Calculated properties

cubic manganese(III) oxide (Mn₂O₃) (Ia3̄), neutral point defect Hᵢ, calculated in a cell of 40 atoms
functional: LDA
total spin moment m_s of the cell: 63 Bohr magnetons
maximum atom-resolved spin moment: 3.968 Bohr magnetons

orthorhombic TiPSe (100) (Immm), 10.0 Å thick layer
functional: r2SCAN
near-Fermi-level density of states (DOS, window half-width ≈ 0.2 eV): 0.321 states/eV per atom

orthorhombic Ta₆W₅Co (Immm)
functional: r2SCAN
bulk modulus B_0: 252 GPa

tetragonal MgMoPt₆ (P4/mmm)
functional: PBEsol
near-Fermi-level density of states (DOS, window half-width ≈ 0.4 eV): 0.680 states/eV per atom

tetragonal Ti₂NbGe₂ (P4/mbm), neutral point defect V_Ti, calculated in a cell of 40 atoms
functional: r²SCAN+SOC
near-Fermi-level density of states (DOS, window half-width ≈ 0.4 eV): 0.553 states/eV per atom

BaSrCa2Zn2N4 (Amm2)
functional: LDA
transverse sound velocity v_t of the polycrystalline aggregate: 2.565 km s⁻¹
θ_D from elastic constants: 330.0 K

In2Al2BAs5 (R3m), neutral In vacancy (site 2 of 2), 40-atom cell
functional: HSE06
calculated highest occupied to lowest unoccupied eigenvalue gap: 0.000 eV

monoclinic Sr₂Ir₂Sn (C2/c)
functional: HSE06
near-Fermi-level density of states (DOS, window half-width ≈ 0.2 eV): 0.123 states/eV per atom